DFT results

1. methylated amorphous SiO2 with 2.8 × 10¹⁴ Si-CH3/cm² and 1.4 × 10¹⁴ OH/cm² (SiOCH model), MoCl5 adsorbed on a full inhibitor layer of bis(dimethylamino)dimethylsilane (bound by SiMe2(NMe2)2 + H* → SiC4H12N* + C2H7N; 0.7 per nm²), slab cell with a surface area of 1.45 nm²: rev-vdW-DF2//r²SCAN+rVV10 (remark: not checked against measurements; one patch of a glass that a learned potential made; the adsorbed precursor is ionized, so this holds only at about one per cell; the slab may have a lower form) molecular E_ads, negative for exothermic adsorption -0.75 eV